First-principles data

- hexagonal Pd2Si (space group P-62m), Ru diffusing by the vacancy mechanism, on Pd's site, paired with a vacancy of Pd, rich limits set by the pure elements or spontaneous vacancies, ignoring other compounds: r2SCAN (remark: this method missed its lab check; diffusion in real samples may be far faster) activation energy for diffusion including vacancy formation in the palladium-rich limit 2.88 eV, activation energy for diffusion including vacancy formation in the silicon-rich limit 1.84 eV
- tetragonal TiAl3 (space group I4/mmm), Cd diffusing by the vacancy mechanism, on Al's site, paired with a vacancy of Al, rich limits set by the pure elements or spontaneous vacancies, ignoring other compounds: optB86b-vdW on r2SCAN geometries (remark: the same calculation in r2SCAN missed its lab check; an upper bound; diffusion in real samples may be far faster) activation energy for diffusion including vacancy formation in the titanium-rich limit 2.52 eV, activation energy for diffusion including vacancy formation in the aluminum-rich limit 3.06 eV
- orthorhombic ZrSi2 (space group Cmcm), Ge diffusing by the vacancy mechanism, on Si's site, paired with a vacancy of Si, axes c < a < b, rich limits set by the pure elements or spontaneous vacancies, ignoring other compounds: optB86b-vdW on r2SCAN geometries (remark: the same calculation in r2SCAN missed its lab check; diffusion in real samples may be far faster) activation energy for diffusion including vacancy formation in the zirconium-rich limit 1.05 eV, activation energy for diffusion including vacancy formation in the silicon-rich limit 2.05 eV
- hexagonal NbSi2 (space group P6_222), Sn diffusing by the vacancy mechanism, on Si's site, paired with a vacancy of Si, rich limits set by the pure elements or spontaneous vacancies, ignoring other compounds: RPBE on r2SCAN geometries (remark: the same calculation in r2SCAN missed its lab check; diffusion in real samples may be far faster) activation energy for diffusion including vacancy formation in the niobium-rich limit 2.04 eV, activation energy for diffusion including vacancy formation in the silicon-rich limit 2.83 eV
- WC (space group P-6m2), Zn migration by the vacancy mechanism, on C's site, paired with a vacancy of C, rich limits set by the pure elements or spontaneous vacancies, ignoring other compounds: r2SCAN (remark: this method missed its lab check; diffusion in real samples may be far faster) activation energy for diffusion including vacancy formation in the tungsten-rich limit 4.86 eV, activation energy for diffusion including vacancy formation in the carbon-rich limit 5.32 eV
- tetragonal NbAl3 (space group I4/mmm), La diffusing by the vacancy mechanism, on Al's site, paired with a vacancy of Al, rich limits set by the pure elements or spontaneous vacancies, ignoring other compounds: optB86b-vdW on r2SCAN geometries (remark: the same calculation in r2SCAN missed its lab check; diffusion in real samples may be far faster) activation energy for diffusion including vacancy formation in the niobium-rich limit 2.94 eV, activation energy for diffusion including vacancy formation in the aluminum-rich limit 3.50 eV
- cubic NiAl (space group Pm-3m), In diffusing by the vacancy mechanism, starting from In on Ni's site and a vacancy of Ni, whose lowest pair has In moved to Al's site, rich limits set by the pure elements or spontaneous vacancies, ignoring other compounds: RPBE on r2SCAN geometries (remark: the same calculation in r2SCAN missed its lab check; an upper bound; diffusion in real samples may be far faster) activation energy for diffusion including vacancy formation in the nickel-rich limit 3.08 eV, activation energy for diffusion including vacancy formation in the aluminum-rich limit 2.04 eV